Crystal, Case, Theory, Remark, Log10 of the rate constant of the reaction from the adsorbed state in s⁻¹ (250 °C)
amorphous HfO2 with 6.7 OH per nm², "reaction [C5H7O2]* + HfCpCl3 → Cl* + [C5H7O2]Hf(C5H5)Cl2* (HfCpCl3 = trichloro(cyclopentadienyl)hafnium) at a full inhibitor layer of acetylacetone (enol) (bound by Hacac + OH* → C5H7O2* + H2O; 3.3 per nm²), less one molecule per cell,, 1.19 nm² cell, gas at 10 Pa", transition-state theory on rev-vdW-DF2//r²SCAN+rVV10, not checked against measurements; a higher saddle may lie on the way; an unconfirmed saddle; one patch of a glass that a learned potential made; with estimated vibrations, 2.3